Calculated properties

* (100) Ba2Bi2O5 surface (space group P2_1/c, monoclinic), half a plane of O termination above Bi, from the bulk band edges: HSE electron affinity 2.36 eV
* (001) Zn3MnSe4 surface (space group I-42m, tetragonal), half a plane of Zn termination above 2 Se, from the bulk band edges: HSE electron affinity 3.51 eV
* CaAlB3O7 (space group Cmme), (110) surface, ending in half a plane of BO over O, from the bulk band edges: r²SCAN electron affinity 2.35 eV
* (101) NaGdO2 surface (space group I4_1/amd, tetragonal), Na termination above O, from the bulk band edges: HSE electron affinity 0.09 eV
* (010) ZnNi4O5 surface (space group C2/m, monoclinic), ZnNi4O5 termination above ZnNi4O5, from the bulk band edges: HSE electron affinity 2.08 eV
* (0001) CaSnIrO6 surface (space group P-31c, trigonal), half a plane of Ca termination above 3 O, from the bulk band edges: HSE electron affinity 4.06 eV
* (13-3) Ba9La2S12 surface (space group C2/m, monoclinic), 2 S termination above Ba9La2S8, from the bulk band edges: HSE electron affinity 1.99 eV
* (110) AgAlGeO4 surface (space group I-4, tetragonal), O termination above Ge, from the bulk band edges: HSE electron affinity 4.98 eV
* (010) beta-B2O3 surface (space group Cmc2_1, orthorhombic), O termination above B, from the bulk band edges: r²SCAN electron affinity -1.09 eV
* (001) LiPrO2 surface (space group P2_1/c, monoclinic), O termination above LiPrO, from the bulk band edges: r²SCAN (remark: 4f levels left out) electron affinity 1.68 eV
* AlN (space group Fm-3m), (110) surface, ending in AlN over AlN, from the bulk band edges: r²SCAN electron affinity -0.01 eV [expt.: AlN (phase not stated): electron affinity 1.9 eV (clean surface, approximate)]
* (010) MgZn2Se3 surface (space group Cc, monoclinic), Zn2Se2 termination above MgZnSe2, from the bulk band edges: r²SCAN electron affinity 3.94 eV